Simulation summary

| Crystal | Space group | Case | Functional | Remark | Result |
|---|---|---|---|---|---|
| tetragonal Ge1 Mn1 Sc1 | #139 | (001)-oriented surface, 13.4 Å thin film | PBEsol | - | surface energy 1.0 J/m² |
| Cs2PdH2 | I4/mmm | Rb substituting for Cs, 1 in 10 | PBEsol | - | substitution energy 0.1 eV |
| orthorhombic Co1 Ir2 Sc3 | #65 | (010)-oriented surface, 20.1 Å thin film | r²SCAN+rVV10 | doubtful: it includes the strain energy of another functional's geometry | surface energy 2.3 J/m² |
| monoclinic Be1 P2 | #15 | P-site vanadium (site 1 of 5), sublattice concentration 1/16 | PBEsol | - | net spin moment of the cell 3.997 μB; largest spin moment on one atom 2.495 μB |
| trigonal Al4 As3 In2 Sb3 | #156 | - | r²SCANh | - | computed widest gap near the Fermi level 0.653 eV; computed gap between filled and empty levels 0.653 eV |
| VMoSi4 | Cmme | - | BEEF-vdW | - | volume 13 Å³ per atom |
| hexagonal Co3 V1 Zr2 | #194 | - | PBEsol | - | density of states within about 0.4 eV of the Fermi level 1.105 states/eV per atom; shear modulus (Hill average) 79.36 GPa; Young's modulus (Hill average) 209.1 GPa; elastic constant C11 334.4 GPa; elastic constant C12 101.0 GPa; elastic constant C13 130.7 GPa |
| SrPt2InSb | P21/m | - | r2SCAN | - | volume 23 Å³ per atom |
| hexagonal Ga1 La1 Ni2 | #194 | (10-10)-oriented surface, 7.2 Å thin film | PET-OMat-S (machine-learned potential) | - | surface energy 1.5 J/m² |
| monoclinic Ba2 In1 Mg6 | #12 | Ba-site Sr (Sr<sub>Ba</sub>), sublattice concentration 1/8 | r²SCAN+SOC | - | density of states within about 0.4 eV of the Fermi level 0.560 states/eV per atom |
| 1T-TiTe2 | P-3m1 | V substituting for Ti, 1 in 9 | rev-vdW-DF2 | - | density of states within about 0.4 eV of the Fermi level 0.571 states/eV per atom; spin polarisation near the Fermi level 11.25 %; net spin moment of the cell 1.475 μB; largest spin moment on one atom 1.357 μB |
| YbCuSb2 | P4/nmm | - | r2SCAN | - | formation energy -0.6 eV per atom |